Calculated properties

Task: estimate the r2SCAN result for an O atom (neighbours Ga at 1.83 Å (which has 4 O), Zn at 2.00 Å (4 O), In at 2.06 Å (5 O)) in amorphous InGaZnO4 of low density (4.75 g/cm³) (defect-free, quenched sample 7) (remark: not checked against measurements; a learned potential made the glass).
Answer: initial-state O 1s binding-energy shift (relative to its element's mean in the defect-free film) 0.12 eV